According to DFT (r2SCAN), a Zn atom (neighbours O at 1.90, 1.91 and 2.02 Å; H at 1.70 Å; nearest metal In at 2.97 Å; 1.7 Å from the defect) at an O vacancy holding one H (charge +1; as H on metal; the missing O was bonded to 3 In and 1 Zn; nearest metals Zn at 1.9 Å, In at 2.2 Å, In at 2.4 Å, In at 2.6 Å and In at 3.5 Å) in amorphous oxide with a metal composition of In:Ga:Zn = 2:1:1 (remark: such values missed their lab check; a learned potential made the glass) has a quadrupole coupling C_Q of ⁶⁷Zn of 19.1 MHz and a field-gradient asymmetry η of 0.24.
According to DFT (r2SCAN), a Zn atom (bonded to 4 O at 1.88 to 2.08 Å) in amorphous GaZnO_x (Ga/Zn = 1/5) (pristine, quenched model 2) (remark: such values missed their lab check; a learned potential made the glass) has a quadrupole coupling C_Q of ⁶⁷Zn of 31.0 MHz and a field-gradient asymmetry η of 0.45.
At the LAK on r²SCAN geometries level, a Zn atom (bonded to 5 O; 3.70 Å from the defect) at an O vacancy holding one H (charge -1; as H on metal; the missing O was bonded to 1 In and 2 Zn; nearest metals Zn at 1.6 Å, Zn at 1.9 Å, In at 2.0 Å, Zn at 3.0 Å and Zn at 3.1 Å) in amorphous oxide with a metal composition of In:Ga:Zn = 1:1:2 (remark: such values missed their lab check; a learned potential made the glass; it may ionize in a larger cell; metals trap two of the electrons, and in HSE06 such forms are almost never as stable as charge +1) shows a quadrupole coupling C_Q of ⁶⁷Zn of -33.4 MHz.
According to HSE06 on r²SCAN geometries, a Zn atom (bonded to 5 O at 2.05 to 2.14 Å) in amorphous oxide with a metal composition of In:Ga:Zn = 1:3:2 (pristine, quenched model 3) (remark: such values missed their lab check; a learned potential made the glass) has a quadrupole coupling C_Q of ⁶⁷Zn of 18.1 MHz.
At the DFT (r2SCAN) level, a Zn atom (bonded to 4 O; 2.52 Å from the defect) at interstitial H (charge +1; as a hydroxyl; nearest metals Zn at 2.5 Å, In at 2.6 Å, In at 2.6 Å, In at 2.7 Å and Ga at 2.9 Å) in amorphous InGaZnO4 of low density (5.53 g/cm³) (remark: such values missed their lab check; a learned potential made the glass) shows a quadrupole coupling C_Q of ⁶⁷Zn of -9.2 MHz and a field-gradient asymmetry η of 0.57.
According to HSE06 on r²SCAN geometries, a Zn atom (bonded to 4 O at 1.94 to 2.05 Å) in amorphous oxide with a metal composition of In:Ga:Zn = 1:3:6 (pristine, quenched model 4) (remark: such values missed their lab check; a learned potential made the glass) has a quadrupole coupling C_Q of ⁶⁷Zn of 17.5 MHz.
According to HSE06 on r²SCAN geometries, a Zn atom (neighbours O at 1.97, 1.98, 2.00 and 2.16 Å; nearest metal Zn at 2.83 Å; 2.3 Å from the defect) at an O vacancy (charge +2; the missing O was bonded to 2 In and 2 Zn; nearest metals Zn at 2.3 Å, In at 2.5 Å, Zn at 2.6 Å, In at 3.1 Å and In at 3.3 Å) in amorphous In-Ga-Zn oxide (In:Ga:Zn = 4:2:3) (remark: such values missed their lab check; a learned potential made the glass; the sign means little, as η is near 1) has a quadrupole coupling C_Q of ⁶⁷Zn of -12.6 MHz and a field-gradient asymmetry η of 0.87.
According to LAK on r²SCAN geometries, a Zn atom (bonded to 4 O; 3.68 Å from the defect) at an O vacancy (charge +2; the missing O was bonded to 1 Ga and 3 Zn; nearest metals Ga at 2.1 Å, Zn at 2.2 Å, Zn at 2.3 Å, Zn at 2.7 Å and Zn at 3.2 Å) in amorphous oxide with a metal composition of In:Ga:Zn = 2:1:2 (remark: such values missed their lab check; a learned potential made the glass; includes a lasting rearrangement of the glass) has a quadrupole coupling C_Q of ⁶⁷Zn of -15.0 MHz.
At the HSE06 on r²SCAN geometries level, a Zn atom (bonded to 4 O; 3.53 Å from the defect) at interstitial H (charge +1; as a hydroxyl; nearest metals In at 2.3 Å, Zn at 2.5 Å, In at 2.6 Å, Zn at 3.0 Å and In at 3.1 Å) in amorphous oxide with a metal composition of In:Ga:Zn = 2:1:3 (remark: such values missed their lab check; a learned potential made the glass; the sign means little, as η is near 1) shows a quadrupole coupling C_Q of ⁶⁷Zn of 9.5 MHz.
At the LAK on r²SCAN geometries level, a Zn atom (bonded to 4 O at 1.90 to 2.16 Å) in amorphous oxide with a metal composition of In:Ga:Zn = 5:1:6 (pristine, quenched model 2) (remark: such values missed their lab check; a learned potential made the glass; the sign means little, as η is near 1) shows a quadrupole coupling C_Q of ⁶⁷Zn of -23.6 MHz.
According to DFT (r2SCAN), a Zn atom (bonded to 4 O; 3.54 Å from the defect) at an O vacancy (charge 0; the missing O was bonded to 2 In and 2 Zn; nearest metals Zn at 1.7 Å, In at 2.0 Å, Zn at 2.3 Å, In at 2.5 Å and In at 3.2 Å) in amorphous In-Ga-Zn oxide (In:Ga:Zn = 3:1:2) (remark: such values missed their lab check; a learned potential made the glass; it may ionize in a larger cell) has a quadrupole coupling C_Q of ⁶⁷Zn of 20.8 MHz and a field-gradient asymmetry η of 0.60.
At the DFT (r2SCAN) level, a Zn atom (bonded to 4 O at 1.95 to 2.02 Å) (the lower in coupling of 2 such) in amorphous InZnO_x (In/Zn = 1/3) (pristine, quenched model 2) (remark: such values missed their lab check; a learned potential made the glass) shows a quadrupole coupling C_Q of ⁶⁷Zn of -14.6 MHz and a field-gradient asymmetry η of 0.82.
At the LAK on r²SCAN geometries level, a Zn atom (bonded to 4 O; 2.53 Å from the defect) at interstitial H (charge +1; as a hydroxyl; nearest metals Zn at 2.5 Å, Zn at 2.5 Å, In at 2.7 Å, In at 2.9 Å and Zn at 3.1 Å) in amorphous InZnO_x (In/Zn = 1/2) (remark: such values missed their lab check; a learned potential made the glass; includes a lasting rearrangement of the glass) shows a quadrupole coupling C_Q of ⁶⁷Zn of 25.9 MHz.
At the HSE06 on r²SCAN geometries level, a Zn atom (bonded to 4 O; 3.07 Å from the defect) at an O vacancy holding one H (charge -1; as H on metal; the missing O was bonded to 3 In and 1 Zn; nearest metals Ga at 1.7 Å, In at 1.7 Å, In at 2.5 Å, In at 2.9 Å and Zn at 3.2 Å) in amorphous In-Ga-Zn oxide (In:Ga:Zn = 4:1:1) (remark: such values missed their lab check; a learned potential made the glass; metals trap two of the electrons, and in HSE06 such forms are almost never as stable as charge +1) shows a quadrupole coupling C_Q of ⁶⁷Zn of -14.1 MHz.
At the HSE06 on r²SCAN geometries level, a Zn atom (bonded to 4 O at 1.98 to 2.09 Å) in amorphous Ga-Zn oxide (Ga:Zn = 1:1) (defect-free, quenched sample 1) (remark: such values missed their lab check; a learned potential made the glass) shows a quadrupole coupling C_Q of ⁶⁷Zn of 7.3 MHz.
According to DFT (r2SCAN), a Zn atom (bonded to 5 O; 2.48 Å from the defect) at interstitial H (charge -1; as a hydroxyl; nearest metals Ga at 2.4 Å, Zn at 2.5 Å, Zn at 2.5 Å, In at 2.6 Å and Ga at 2.8 Å) in amorphous In-Ga-Zn oxide (In:Ga:Zn = 1:2:1) (remark: such values missed their lab check; a learned potential made the glass; metals trap two of the electrons, and in HSE06 such forms are almost never as stable as charge +1; the sign means little, as η is near 1) has a quadrupole coupling C_Q of ⁶⁷Zn of -22.1 MHz and a field-gradient asymmetry η of 0.92.
At the HSE06 on r²SCAN geometries level, a Zn atom (bonded to 3 O; to 4 O without the defect; 1.69 Å from the defect) at an O vacancy (charge 0; the missing O was bonded to 1 In and 3 Zn; nearest metals Zn at 1.5 Å, Zn at 1.7 Å, Zn at 1.8 Å, In at 2.3 Å and Zn at 3.3 Å) in amorphous oxide with a metal composition of In:Ga:Zn = 1:1:4 (remark: such values missed their lab check; a learned potential made the glass) shows a quadrupole coupling C_Q of ⁶⁷Zn of 12.6 MHz.
According to DFT (r2SCAN), a Zn atom (bonded to 4 O at 1.87 to 2.08 Å) in amorphous In-Ga-Zn oxide (In:Ga:Zn = 5:1:3) (defect-free, quenched sample 2) (remark: such values missed their lab check; a learned potential made the glass) has a quadrupole coupling C_Q of ⁶⁷Zn of -22.6 MHz and a field-gradient asymmetry η of 0.82.
At the DFT (r2SCAN) level, a Zn atom (bonded to 4 O at 1.95 to 2.08 Å) in amorphous oxide with a metal composition of In:Ga:Zn = 2:2:1 (pristine, quenched model 1) (remark: such values missed their lab check; a learned potential made the glass) shows a quadrupole coupling C_Q of ⁶⁷Zn of 27.0 MHz and a field-gradient asymmetry η of 0.17.
At the LAK on r²SCAN geometries level, a Zn atom (bonded to 4 O; 3.73 Å from the defect) at interstitial H (charge +1; as a hydroxyl; nearest metals Zn at 2.4 Å, Zn at 2.5 Å, Zn at 2.5 Å, Zn at 2.6 Å and Zn at 2.7 Å) in amorphous InZnO_x (In/Zn = 1/5) (remark: such values missed their lab check; a learned potential made the glass; includes a lasting rearrangement of the glass) shows a quadrupole coupling C_Q of ⁶⁷Zn of 18.3 MHz.
At the HSE06 on r²SCAN geometries level, a Zn atom (bonded to 4 O; 2.74 Å from the defect) at an O vacancy holding one H (charge +1; as H on metal; the missing O was bonded to 1 In and 3 Zn; nearest metals In at 2.0 Å, Zn at 2.1 Å, Zn at 2.2 Å, Zn at 2.7 Å and Zn at 3.2 Å) in amorphous oxide with a metal composition of In:Ga:Zn = 3:1:1 (remark: such values missed their lab check; a learned potential made the glass) shows a quadrupole coupling C_Q of ⁶⁷Zn of 26.5 MHz.
At the LAK on r²SCAN geometries level, a Zn atom (bonded to 4 O; 3.20 Å from the defect) at an O vacancy holding one H (charge +1; as H on metal; the missing O was bonded to 3 In; nearest metals In at 2.1 Å, In at 2.3 Å, In at 2.4 Å, In at 2.9 Å and Zn at 3.2 Å) in amorphous In-Ga-Zn oxide (In:Ga:Zn = 10:1:1) (remark: such values missed their lab check; a learned potential made the glass) shows a quadrupole coupling C_Q of ⁶⁷Zn of 28.5 MHz.